Calculated properties

compound	symmetry	theory	result
intermetallic CrFe₂	I4/mmm	r2SCAN	local magnetic moment on Cr -1.26 μB; local magnetic moment on Fe 2.73 μB
MnHfTe₄ (manganese hafnium telluride)	P2/m	r²SCAN+rVV10	local magnetic moment on Mn 3.75 μB; local magnetic moment on Hf 0.04 μB
CsFe2PdBr8	P1	r²SCAN+U+rVV10	local magnetic moment on Pd -0.98 μB
SrTcMnP₂ (strontium technetium manganese phosphide)	I4̄m2	r2SCAN	local magnetic moment on Sr -0.03 μB; local magnetic moment on Tc -0.08 μB; local magnetic moment on Mn 3.03 μB; local magnetic moment on P -0.05 μB
intermetallic Sr₁₂MgZn₅	Immm	r2SCAN	local magnetic moment on Mg -0.05 μB
V₁₂CrGe₃ (vanadium chromium germanide)	Pmmm	r2SCAN	local magnetic moment on Cr -1.35 μB
Ti4Fe3Cu	P4/mmm	r2SCAN	local magnetic moment on Cu -0.06 μB
C₁₀H₁₀CoN₄O₄	P2₁/c	r²SCAN+rVV10	local magnetic moment on Co 2.59 μB
MgCoO₃ (magnesium cobalt oxide)	Pnma	r²SCAN+U	local magnetic moment on Co 0.95 μB
Th2Zn17-type Y₂Co₁₇	-	r2SCAN	local magnetic moment on Y -0.27 μB
SrLaMn₂O₆ (half-doped lanthanum strontium manganite)	I4̄2m	r²SCAN+U	local magnetic moment on Mn 3.11 μB
K₃UF₇ (potassium uranium fluoride)	I4₁/a	r²SCAN+U	local magnetic moment on U 1.65 μB
BaMg₃₀FeO₃₂ (barium magnesium iron oxide)	P4/mmm	r²SCAN+U	local magnetic moment on Fe 3.25 μB
intermetallic YRhBi₂	I4/mmm	r²SCAN+rVV10	local magnetic moment on Rh 0.44 μB
Mg₂CrV₃O₈ (magnesium chromium vanadium oxide)	R3̄	r²SCAN+U	local magnetic moment on Cr -2.41 μB; local magnetic moment on V 1.53 μB
CeCo4B	P6/mmm	r2SCAN	local magnetic moment on B -0.07 μB
intermetallic VNi₁₂Al₃	P4/mmm	r2SCAN	local magnetic moment on V -0.12 μB
CuZnPu₂O₈ (copper zinc plutonium oxide)	Cmmm	r2SCAN	local magnetic moment on Cu -0.67 μB; local magnetic moment on Pu 1.90 μB
intermetallic PdPt₂Cu	P4/mmm	r2SCAN	local magnetic moment on Pd 0.18 μB; local magnetic moment on Pt 0.13 μB; local magnetic moment on Cu 0.05 μB
CuCo₃S₈ (copper cobalt sulfide)	R3̄	r2SCAN	local magnetic moment on Cu -0.21 μB; local magnetic moment on Co 0.90 μB
La₂NiInO₆ (lanthanum nickel indium oxide)	P2₁/c	r²SCAN+U	local magnetic moment on Ni 1.06 μB
intermetallic Ti₂Fe₃Pt₄	C2/m	r2SCAN	local magnetic moment on Ti -0.44 μB
MnAu₂(CN)₈·8H₂O	P1̄	r²SCAN+rVV10	local magnetic moment on Mn 4.21 μB
HfTa₂Te₆ (hafnium tantalum telluride)	C2/m	r²SCAN+rVV10	local magnetic moment on Ta 0.19 μB
Rb3NaPd2As2	Pm	r²SCAN+rVV10	local magnetic moment on Pd 0.06 μB
SrScSb (strontium scandium antimonide)	P4/nmm	r²SCAN+rVV10	local magnetic moment on Sr 0.13 μB; local magnetic moment on Sc 0.80 μB
Sr4CuFe3O12	Im-3m	r²SCAN+U	local magnetic moment on Cu -0.39 μB; local magnetic moment on Fe 3.26 μB
ScMnCoGe₂ (scandium manganese cobalt germanide)	I4̄m2	r2SCAN	local magnetic moment on Sc -0.06 μB; local magnetic moment on Mn 3.15 μB; local magnetic moment on Co 1.06 μB; local magnetic moment on Ge -0.06 μB
RbLiPuCl₆ (rubidium lithium plutonium chloride)	P3̄1c	r²SCAN+U	local magnetic moment on Pu 3.86 μB
intermetallic Co₃Ga	I4/mmm	r2SCAN	local magnetic moment on Ga -0.04 μB
intermetallic EuAu₅Ga	I4̄m2	r2SCAN	local magnetic moment on Eu 6.76 μB
intermetallic Hf₂PdAl₃	P6₃/mmc	r2SCAN	local magnetic moment on Hf 0.37 μB; local magnetic moment on Pd 0.05 μB